* wurtzite GaN, nickel interstitial, charge +1, spin 1/2, about Cs symmetry, nucleus: Ga with 4 N at 1.89 to 2.05 Å and 1 Ni at 2.42 Å, 2.42 Å from the atom with the most spin: r²SCAN on HSE06 geometries (remark: the isotropic part lacks core polarization; in a test radical the isotropic part was over 25% off the all-electron value) isotropic hyperfine parameter a(⁶⁹Ga) -18.4 MHz, b(⁶⁹Ga) (axial hf term, A∥ = a + 2b) -0.69 MHz
* beta-Ga$_2$O$_3$, magnesium at the gallium position, charge 0, spin 1/2, on the Ga site with 6 O at a mean 2.00 Å, about C1 symmetry, nucleus: Ga with 4 O at 1.81 to 1.92 Å, 1.92 Å from the atom with the most spin: HSE06 (remark: the isotropic part lacks core polarization) isotropic hyperfine parameter a(⁶⁹Ga) -75.9 MHz, b(⁶⁹Ga) (axial hf term, A∥ = a + 2b) 2.12 MHz
* monoclinic ZnGaInO$_4$ [P2/m, #10], silver at the gallium position, Ga and Zn ordered in rows, charge -1, spin 1/2, about Cs symmetry, nucleus: Ga with 5 O at 1.90 to 1.97 Å, 3.08 Å from the atom with the most spin: r²SCAN on HSE06 geometries (remark: the isotropic part lacks core polarization; in a test radical the isotropic part was over 25% off the all-electron value) isotropic hyperfine parameter a(⁶⁹Ga) -33.9 MHz, b(⁶⁹Ga) (axial hf term, A∥ = a + 2b) 0.47 MHz